First-principles data

Task: estimate the DFT-r2SCAN result for RhTl2K3O6 (C2/m).
Answer: mean Bader basin volume (K) 17.5 Å³, mean Bader basin volume (Tl) 17.2 Å³, mean Bader basin volume (Rh) 12.1 Å³ and mean Bader basin volume (O) 13.0 Å³